[B2GP-PLYP-D3(BJ)//ωB97X-D3(BJ)] gaseous CoCp(CNMe)⁺, quartet, cation of: (cyclopentadienyl)(methyl isocyanide)cobalt (remark: the doublet is spin-contaminated, so the true gap may differ much): electronic energy of the doublet relative to the quartet = 0.47 eV
[ωB97M-V//ωB97X-D3(BJ)] gaseous OsMe2⁻, quartet, anion of: dimethylosmium: electronic energy of the doublet relative to the quartet = 0.37 eV
[B2GP-PLYP-D3(BJ)//ωB97X-D3(BJ)] gaseous RuOF2⁺, quartet, cation of: difluorooxoruthenium (remark: a ground state's spin is unsure): electronic energy of the doublet relative to the quartet = 0.17 eV
[r2SCAN-D4//ωB97X-D3(BJ)] gaseous CoCp(OH2)⁺, quartet, cation of: aqua(cyclopentadienyl)cobalt (remark: the doublet is spin-contaminated, so the true gap may differ much): electronic energy of the doublet relative to the quartet = 0.28 eV